Calculated properties

Compound, Space group, Theory, Result
Ni2In2Ga, Immm, r2SCAN, colour CIELAB (L*) 76; colour CIELAB (a*) 1; colour CIELAB (b*) 3; colour CIELAB (C*) 4
Al3Au2Hf2RhZr, Amm2, r2SCAN, interband ε2 (0.5 eV) 37; interband ε2 (0.75 eV) 31; interband ε2 (1 eV) 29; interband ε2 (1.25 eV) 28; interband ε2 (1.5 eV) 29; interband ε2 (2 eV) 19